DFT results

r2SCAN meta-GGA predicts that LaMgPt2 (R-3m) has a L* value of 77, a CIE a* of 7, a b* coordinate in CIELAB colour space of -1 and a CIELAB chroma C* of 7.

r2SCAN+rVV10 predicts that Pt1 Rh1 Se4 (C2/m, No. 12) has a density of states at the Fermi energy of 0.24 per eV per atom.

r2SCAN meta-GGA gives Al1 Ga1 Mg4 Pt2 (P-6m2, No. 187) a density of states at the Fermi energy of 0.27 per eV per atom.

r2SCAN meta-GGA gives Ca1 Cu2 O4 (Pmna, No. 53) a rate of change of the band gap with pressure of -2.6 meV/GPa, a theoretical band gap volume deformation potential of 0.21 eV, a theoretical derivative of the smallest direct gap with respect to ln V of -0.01 eV and a K of 82.1 GPa.

r2SCAN+rVV10 gives Ag1 C2 O2 (P21/c, No. 14) a hole effective mass m_h* at 2° from [001] of 1.8 m_e, a hole eff. mass (b direction) of 3.3 m_e and a hole effective mass at 2° from the normal to the bc plane of 4.1 m_e.

r2SCAN meta-GGA gives Cu1 Pt6 Rh2 (C2/m, No. 12) a theoretical band gap with SOC of 0.00 eV.

HSE06 hybrid DFT gives S3 Se1 V1 Y1 (P-1, No. 2) a theoretical lowest direct bandgap of 1.93 eV and a theoretical band gap with SOC of 1.83 eV.

r2SCAN+rVV10 shifted to the HSE06 gap predicts that Be1 Te2 Zn1 (P-4m2, No. 115) has a n_o(589 nm) of 2.87 and a refractive index n in the crystallographic c direction at λ = 589 nm of 2.89.

r2SCAN meta-GGA gives As1 C2 Ge1 Ta4 (P-6m2, No. 187) a DOS(E_F) (with SOC) of 0.23 per eV per atom.

r2SCAN meta-GGA gives Fe2 Mn1 Sc2 (Pmmn, No. 59) a volume of 16.8 Å^3/atom.

r2SCAN+rVV10 shifted to the HSE06 gap gives Rb3 Sm1 Tb2 Te6 (C2/m, No. 12) a n(0) of 2.48, an ion-clamped dielectric constant of 6.14, a refractive index at a wavelength of 589 nm of 2.78, a birefringence in the long-wavelength limit of 0.160, a birefringence Δn at 589 nm of 0.292 and a lowest photon energy with direct absorption coefficient α_dir ≥ 1 μm⁻¹ of 2.80 eV.

r2SCAN meta-GGA predicts that Ba1 H6 Zn2 (C2/m, No. 12) has a volume of 12.5 Å^3/atom.